{"formula": "alpha-CsPbBr3", "case": "+3% [110] uniaxial strain", "xc": "DFT-r2SCAN", "calculated density [g cm⁻³]": 4.574, "mean nearest-neighbour distance [angstrom]": 3.200, "shortest Br nearest-neighbour distance [angstrom]": 2.963, "first-shell Br bond distance (max.) [angstrom]": 2.982, "mean transverse normal strain [%]": -1.075, "measured": "unstrained CsPbBr3 (orthorhombic, Pnma): density = 4.87 g/cm³ (300 K)"}
{"formula": "La2FeVO6", "sg": "P4/mmm", "xc": "DFT-PBEsol", "calculated density [g cm⁻³]": 7.111, "mean nearest-neighbour distance [angstrom]": 2.058, "unit-cell parameter a [angstrom]": 3.802, "unit cell dimension c [angstrom]": 7.762, "average distance from the Fe site to its 6 nearest neighbors [angstrom]": 1.916}
{"formula": "trigonal In2AuSn", "sg": "P-3m1", "xc": "DFT-PBE", "calculated density [g cm⁻³]": 8.487, "mean nearest-neighbour distance [angstrom]": 2.936, "unit-cell parameter a [angstrom]": 3.920, "unit cell dimension c [angstrom]": 8.017, "average distance from the Au site to its 6 nearest neighbors [angstrom]": 2.840}
{"formula": "monoclinic V5O12", "sg": "C2", "xc": "DFT-PBE", "calculated density [g cm⁻³]": 3.012, "mean nearest-neighbour distance [angstrom]": 1.701, "unit-cell parameter a [angstrom]": 10.04, "length of lattice vector b [angstrom]": 8.767, "unit cell dimension c [angstrom]": 5.955, "β (conventional cell) [deg]": 110.1}